Calculated properties

According to r²SCAN ΔSCF on r²SCAN+rVV10 geometries, a Cl atom (bonded to Si; Cl-Si 2.19 Å) of intact adsorbed Si2Cl6 on pristine surface of amorphous InGaZnO$_4$ (adsorption density 0.86 nm⁻²) (remark: not checked against measurements; one small patch, and a learned potential made the glass; at best metastable, as a reacted form is lower) has a Cl 2p3/2 core-level shift with respect to Si-bound Cl in gaseous Si$_2$Cl$_6$ of -1.96 eV, a Cl 2p3/2 binding-energy shift excluding final-state relaxation, relative to Cl bound to Si in gaseous Si$_2$Cl$_6$ of -0.80 eV and a core-hole screening part of the Cl 2p3/2 CLS relative to Cl bonded to Si in an isolated Si$_2$Cl$_6$ molecule of -1.16 eV.
According to PBEsol ΔSCF on r²SCAN+rVV10 geometries, a Cl atom (in C3H7Cl3MoO; bonded to Mo; accepting an H bond from O; one of 3 alike) of the adsorbed product of the step O-MoCl4* + iPrOH → O-MoCl3(OiPr)* + HCl (earlier: MoCl5 binds at O-H and loses Cl as HCl) on (101)-oriented α-cristobalite SiO$_2$ with a single-silanol surface concentration of 4.9 × 10¹⁴ cm⁻² (adsorption density 0.61 nm⁻²) (remark: not checked against measurements; the product may have lower forms) has a Cl 2p3/2 core-level shift with respect to H-bound Cl in gaseous HCl of -2.97 eV.
According to HSE06 ΔSCF on r²SCAN+rVV10 geometries, a Cl atom (in ClMoO2; bonded to Mo) of the adsorbed product of the step MoO2Cl2 → MoO2Cl* + Cl* on bare m-ZrO$_2$($\bar{1}$11) surface (adsorption density 0.75 nm⁻²) (remark: not checked against measurements; the product may have lower forms) has a Cl 2p3/2 core-level shift with respect to Mo-bound Cl in gaseous MoO$_2$Cl$_2$ of -1.81 eV.
According to r²SCAN ΔSCF on r²SCAN+rVV10 geometries, a Cl atom (bonded to B, and to Hf of the surface; one of 2 alike) of intact adsorbed BCl3 on bare m-HfO$_2$($\bar{1}$11) surface (adsorption density 0.76 nm⁻²) (remark: not checked against measurements) has a Cl 2p3/2 core-level shift with respect to B-bound Cl in gaseous BCl$_3$ of -2.69 eV, a Cl 2p3/2 binding-energy shift excluding final-state relaxation, relative to Cl bound to B in gaseous BCl$_3$ of -0.94 eV and a core-hole screening part of the Cl 2p3/2 CLS relative to Cl bonded to B in an isolated BCl$_3$ molecule of -1.75 eV.